Simulation summary

hydroxylated monoclinic HfO2(-111) surface (2.3 terminal OH/nm², 2.3 bridging OH/nm²), C atom (bonded to 3 H and C) of intact adsorbed BuPO3H2, θ = 0.76 nm⁻²
functional: r²SCAN ΔSCF on r²SCAN+rVV10 geometries
remark: not checked against measurements; at best metastable, as a reacted form is lower
core-level C 1s binding-energy shift (relative to C bonded to 3 H and C in gaseous BuPO3H2): -0.93 eV
initial-state part of the C 1s shift (relative to C bonded to 3 H and C in gaseous BuPO3H2): 0.15 eV
final-state (screening) part of the C 1s shift (relative to C bonded to 3 H and C in gaseous BuPO3H2): -1.08 eV

NH2/NH-terminated β-Si3N4(0001) with 6.0 NH2 nm⁻² and 6.0 NH nm⁻², C atom (in C8H11O2Si; bonded to 3 H and O; one of 2 alike) of the adsorbed product of the step N-H* + SiPh(OMe)3 → N-SiPh(OMe)2* + MeOH, θ = 0.67 nm⁻²
functional: HSE06 ΔSCF on r²SCAN+rVV10 geometries
remark: not checked against measurements; the product may have lower forms
core-level C 1s binding-energy shift (relative to C bonded to 3 H and O in gaseous SiPh(OMe)3): -1.49 eV

bare (001) surface of C54-TiSi2, C atom (bonded to O and Co, and to 2 Si and Ti of the surface) of intact adsorbed CoCp(CO)2, θ = 0.64 nm⁻²
functional: PBEsol ΔSCF on r²SCAN+rVV10 geometries
remark: not checked against measurements; the thin slab distorts; the surface is metastable, as it has a lower form; at best metastable, as a reacted form is lower; a bond of the surface opens
ΔEB(C 1s) relative to C bound to O and Co in CoCp(CO)2 gas after adding Φ of the adsorbate-free surface: -4.53 eV

alpha-quartz SiO2, C-on-Si substitution adjacent to an interstitial Li atom, charge +1, atom: C with 4 O at 1.37 to 1.43 Å, part of the defect
functional: HSE06 ΔSCF on r²SCAN geometries
remark: such values missed their lab check
C 1s core-level shift with respect to C_Si in the 0 charge state: 1.18 eV

bare monoclinic ZrO2(-111), C atom (bonded to H and 2 C) of intact adsorbed acetylacetone (enol), coverage 0.75 per nm²
functional: HSE06 ΔSCF on r²SCAN+rVV10 geometries
remark: not checked against measurements; at best metastable, as a reacted form is lower
C 1s XPS chemical shift vs. C bonded to H and 2 C in the free acetylacetone (Hacac) molecule: -1.48 eV

0.25 ML O(hcp)/Ru(0001)-(2×2), C atom (in C3H7ClSi; bonded to 3 H and C) of reacted Si(nPr)Cl3 (split into C3H7ClSi (on O and Ru) and 2 × Cl (on Ru)), θ = 0.99 nm⁻²
functional: RPBE ΔSCF on r²SCAN+rVV10 geometries
remark: not checked against measurements; other products may be lower; the hole is probably overscreened in this small cell; a charge-transfer final state, so the main line may lie higher
core-level C 1s binding-energy shift (relative to C bonded to 3 H and C in gaseous Si(nPr)Cl3, after adding the adsorbate-free surface's work function): -0.88 eV

adsorbate-free W(110), C atom (in C2H6Si; bonded to 3 H and Si) of the adsorbed product of the step SiMe3* → SiMe2* + Me* (earlier: SiMe3(NMe2) dissociates at its bond to NMe2), θ = 0.88 nm⁻²
functional: r²SCAN ΔSCF on r²SCAN+rVV10 geometries
remark: not checked against measurements; the product may have lower forms
C 1s core-electron binding energy shift (ΔCEBE) from C with 3 H and one Si as bonded neighbours in an isolated DMATMS molecule, adsorbate-free work function added: -0.89 eV
initial-state C 1s binding-energy shift vs. C bound to 3 H and Si in gas-phase (dimethylamino)trimethylsilane, after adding the adsorbate-free substrate's work function: 1.44 eV
final-state contribution to the C 1s core-level shift relative to C bonded to 3 H and Si in gas-phase SiMe3(NMe2) (work function of the adsorbate-free surface added): -2.33 eV

adsorbate-free Rh(111), C atom (bonded to H and 2 C, and to Rh of the surface; C-C 1.47 to 1.50 Å, C-surface Rh 2.09 Å) of intact adsorbed Ru(EtCp)2, θ = 1.01 nm⁻²
functional: PBEsol ΔSCF on r²SCAN+rVV10 geometries
remark: not checked against measurements; partly dissociated, with a bond stretched by over 18%
carbon 1s core-electron binding energy plus the adsorbate-free surface's work function, relative to C bonded to H, 2 C and Ru in gas-phase bis(ethylcyclopentadienyl)ruthenium(II) (1.43, 1.43 and 2.18 Å from its heavy neighbours): -0.84 eV

amorphous Al2O3 surface at a coverage of 7.2 F atoms per nm², C atom (bonded to H, N and C; one of 2 alike) of intact adsorbed pyridine, θ = 0.90 nm⁻²
functional: r²SCAN ΔSCF on r²SCAN+rVV10 geometries
remark: not checked against measurements; one small patch, and a learned potential made the glass; the surface is metastable, as it has a lower form
core-level C 1s binding-energy shift (relative to C bonded to H, N and C in gaseous pyridine): 1.35 eV
initial-state part of the C 1s shift (relative to C bonded to H, N and C in gaseous pyridine): 2.22 eV
final-state (screening) part of the C 1s shift (relative to C bonded to H, N and C in gaseous pyridine): -0.87 eV

4H-SiC, F-on-C substitution adjacent to a Si vacancy, 4H polytype, charge -1, on the Si site with 4 C at 1.88 to 1.89 Å and the C site with 4 Si at 1.88 to 1.90 Å, atom: C with 3 Si at 1.77 to 1.79 Å, 2.0 Å from the defect
functional: PBEsol ΔSCF on r²SCAN geometries
remark: such values missed their lab check
C 1s XPS chemical shift vs. the equivalent site in the defect-free crystal: -2.21 eV
ΔEB(C 1s) relative to the perfect-crystal C site average: -2.24 eV

clean NiSi(010) (Pnma setting, b the shortest axis), C atom (bonded to H and 2 C, and to Ni of the surface; one of 2 alike) of intact adsorbed benzene, θ = 0.89 nm⁻²
functional: PBEsol ΔSCF on r²SCAN+rVV10 geometries
remark: not checked against measurements; the thin slab distorts; the surface is metastable, as it has a lower form
core-level C 1s binding-energy shift (relative to C bonded to H and 2 C in gaseous C6H6, after adding the adsorbate-free surface's work function): -1.12 eV

bare GaAs(110), C atom (in C2H6Ga; bonded to 3 H and Ga; one of 2 alike) of reacted GaMe3 (split into C2H6Ga (on As) and CH3 (on Ga)), coverage 0.74 per nm²
functional: HSE06 ΔSCF on r²SCAN+rVV10 geometries
remark: not checked against measurements; other products may be lower
C 1s core-level shift (CLS) referenced to C with 3 H and one Ga as bonded neighbors in the free TMGa molecule: -0.80 eV

Ir(111) with one fcc-bound O atom per four top-layer Ir atoms (2×2 periodicity), C atom (in C4H10Al; bonded to 2 H, C and Al, and to Ir of the surface) of reacted AlEt3 (split into C4H10Al (on Ir and O) and C2H5 (on O)), θ = 0.98 nm⁻²
functional: r²SCAN ΔSCF on r²SCAN+rVV10 geometries
remark: not checked against measurements; other products may be lower
core-level C 1s binding-energy shift (relative to C bonded to 2 H, C and Al in gaseous AlEt3, after adding the adsorbate-free surface's work function): 0.09 eV
initial-state part of the C 1s shift (relative to C bonded to 2 H, C and Al in gaseous AlEt3, after adding the adsorbate-free surface's work function): 2.78 eV
final-state (screening) part of the C 1s shift (relative to C bonded to 2 H, C and Al in gaseous AlEt3, after adding the adsorbate-free surface's work function): -2.69 eV

Mo(110) surface with a 1/2 ML (2×1) oxygen overlayer in threefold sites, C atom (bonded to 3 H and In; C-In 2.22 Å) of intact adsorbed InMe3, θ = 0.89 nm⁻²
functional: RPBE ΔSCF on r²SCAN+rVV10 geometries
remark: not checked against measurements; at best metastable, as a reacted form is lower
ΔBE(C 1s) vs. C bonded to 3 H and In in InMe3(g) (adsorbate-free surface work function added): -1.69 eV

4H-SiC(1-100)/SiO2 interface structure, C atom (bonded to 1 O at 1.53 Å and 3 Si at 1.89 to 1.92 Å; 2.2 Å from the defect's centre; 1.1 Å into the 4H-SiC from the interface) at interstitial H (charge +1; 0.5 Å into the amorphous SiO2 from the interface) in a stack
functional: PBEsol ΔSCF on HSE06 geometries
remark: atoms' shifts narrowly missed their lab check; one small model of the interface
C 1s chemical shift relative to the same atom in the absence of the defect: 1.08 eV
C 1s chemical shift due to initial-state effects, relative to the same atom in the defect-free system: 1.09 eV
final-state component of the C 1s CLS vs. the same atom in the defect-free cell: -0.01 eV

chlorine-passivated Si(100)-2×1 surface with a single Cl on every dimer atom, C atom (in C7H6O; bonded to H and 2 C; one of 5 alike) of reacted benzaldehyde (inserted into a surface Si-Si bond), θ = 0.85 nm⁻²
functional: HSE06 ΔSCF on r²SCAN+rVV10 geometries
remark: not checked against measurements; other products may be lower
core-level C 1s binding-energy shift (relative to C bonded to H and 2 C in gaseous benzaldehyde, 1.38 and 1.39 Å from its heavy neighbours): -1.29 eV